DFT results

rhombohedral Sb2S2Te in R-3m, #166, 2D sheet, 1-layer / rev-vdW-DF2 / computed Eg^dir: 1.243 eV
rhombohedral Cs2Rb2HgBi2(11-20) surface in R-3m, #166, film thickness 9.5 Å / HSE06 hybrid DFT / computed Eg^dir: 0.644 eV
SrPo in Fm-3m, (001) surface, 13.5 Å film / HISS+SOC / computed Eg^dir: 1.869 eV
cubic Fr2KYBr6(110) surface in Fm-3m, #225, film thickness 12.4 Å / SG4 / computed Eg^dir: 3.875 eV